Calculated properties

When a defect pair of chlorine substituting for oxygen and fluorine substituting for oxygen in α-Al2O3 (charge 0, atom: F with 2 Al at 1.75 to 1.88 Å and 2 O at 2.28 Å, part of the defect) is calculated with HSE06 ΔSCF on r2SCAN geometries (remark: such values missed their lab check, which had only other elements), the core-level F 1s binding-energy shift (relative to F on O's site at charge +1) is -2.77 eV.